{"compound": "amorphous HfO2 with 6.7 OH/nm²", "system": "reaction HfCl4 → HfCl3* + Cl* at a full inhibitor layer of butyl(dimethylamino)dimethylsilane (bound by SiMe2(nBu)(NMe2) + H* → SiC6H15* + C2H7N; 2.5 per nm²), less one molecule per cell,, 1.19 nm² cell, gas at 10 Pa", "method": "transition-state theory on HSE06-D3(BJ)//r²SCAN+rVV10", "remark": "not checked against measurements; an unconfirmed saddle; one patch of a glass that a learned potential made; with estimated vibrations", "log10(k/s⁻¹) from the adsorbed state at 250 °C": -2.3}
{"compound": "TiN(100) (clean surface)", "system": "reaction [C6H5N]H* + Y(MeCp)3 → [C6H5N]Y(MeCp)2* + MeCpH (Y(MeCp)3 = tris(methylcyclopentadienyl)yttrium) at a full inhibitor layer of aniline (bound by aniline → C6H6N* + ½ H2; 4.5 per nm²), 1.78 nm² cell, gas at 10 Pa", "method": "transition-state theory on rev-vdW-DF2//r²SCAN+rVV10", "remark": "not checked against measurements; from a constrained structure, not a true saddle; with estimated vibrations", "log10(k/s⁻¹) from the adsorbed state at 250 °C": -39.6}
{"compound": "amorphous MoO3 with 4.1 OH/nm² (model of the native oxide on Mo)", "system": "reaction O-[C4H12NSi]* + MoCl5 → O-MoCl4* + [C4H12NSi]Cl at a full inhibitor layer of bis(dimethylamino)dimethylsilane (bound by SiMe2(NMe2)2 + H* → SiC4H12N* + C2H7N; 2.0 per nm²), 1.46 nm² cell, gas at 10 Pa", "method": "transition-state theory on HSE06-D3(BJ)//r²SCAN+rVV10", "remark": "not checked against measurements; a structure isn't fully relaxed; one patch of a glass that a learned potential made; with estimated vibrations", "log10(k/s⁻¹) from the adsorbed state at 400 °C": 7.0}
{"compound": "clean Mo(110) surface", "system": "reaction InCp → In* + C5H5* (InCp = (cyclopentadienyl)indium) at a full inhibitor layer of (dimethylamino)trimethylsilane (bound by SiMe3(NMe2) → SiC5H14N* + ½ H2; 2.0 per nm²), 1.54 nm² cell, gas at 10 Pa", "method": "transition-state theory on optB88-vdW//r²SCAN+rVV10", "remark": "not checked against measurements; a higher saddle may lie on the way; from a constrained structure, not a true saddle; the inhibitors move aside, over an unknown barrier; the top may be a constrained point on the way into the layer; with estimated vibrations", "log10(k/s⁻¹) from the adsorbed state at 250 °C": 5.5}
{"compound": "clean Ru(0001) surface", "system": "reaction [C4H9S]* + RuCpEt(CO)2 → [C4H9S]Ru(C5H5)Et(CO)* + CO (RuCpEt(CO)2 = dicarbonyl(cyclopentadienyl)(ethyl)ruthenium) at a full inhibitor layer of butanethiol (bound by BuSH → C4H9S* + ½ H2; 5.7 per nm²), less one molecule per cell,, 1.57 nm² cell, gas at 10 Pa", "method": "transition-state theory on rev-vdW-DF2//r²SCAN+rVV10", "remark": "not checked against measurements; from a constrained structure, not a true saddle; with estimated vibrations", "log10(k/s⁻¹) from the adsorbed state at 250 °C": -16.5}
{"compound": "clean W(110) surface", "system": "reaction [C4H9S]* + WF6 → F* + [C4H9S]WF5* at a full inhibitor layer of butanethiol (bound by BuSH → C4H9S* + ½ H2; 6.1 per nm²), less one molecule per cell,, 1.48 nm² cell, gas at 10 Pa", "method": "transition-state theory on optB88-vdW//r²SCAN+rVV10", "remark": "not checked against measurements; from a constrained structure, not a true saddle; the reference layer relaxed to a lower form; with estimated vibrations", "log10(k/s⁻¹) from the adsorbed state at 400 °C": 6.6}
{"compound": "amorphous Al2O3 with 7.2 OH/nm²", "system": "reaction [C2H3O2]* + MoO2(acac)2 → acac* + [C2H3O2]MoO2(acac)* (MoO2(acac)2 = bis(acetylacetonato)dioxomolybdenum) at a full inhibitor layer of acetic acid (bound by AcOH + OH* → C2H3O2* + H2O; 5.4 per nm²), less one molecule per cell,, 1.11 nm² cell, gas at 10 Pa", "method": "transition-state theory on ωB97M-V//r²SCAN+rVV10", "remark": "not checked against measurements; from a constrained structure, not a true saddle; one patch of a glass that a learned potential made; the reference layer relaxed to a lower form; the slab has a lower form; with estimated vibrations", "log10(k/s⁻¹) from the adsorbed state at 250 °C": -13.3}
{"compound": "clean Cu(111) surface", "system": "reaction Ru(tmm)(CO)3 → Ru(tmm)(CO)2* + CO* (Ru(tmm)(CO)3 = tricarbonyl(trimethylenemethane)ruthenium) at a full inhibitor layer of hexanethiol (bound by HexSH → C6H13S* + ½ H2; 6.1 per nm²), 1.48 nm² cell, gas at 10 Pa", "method": "transition-state theory on rev-vdW-DF2//r²SCAN+rVV10", "remark": "not checked against measurements; a surface atom is drawn up, over an unknown barrier; from a constrained structure, not a true saddle; with estimated vibrations", "log10(k/s⁻¹) from the adsorbed state at 250 °C": -72.0}